Simulation summary

a free-standing (100) film of 12 cation layers cut from rock salt (Fm-3m) AlN, bare / r2SCAN+rVV10 (remark: not checked against measurements) / ⟨dM–N⟩ for surface μ_5-N: 2.02 Å / avg. Bader charge of surface N (CN = 5): -2.43 e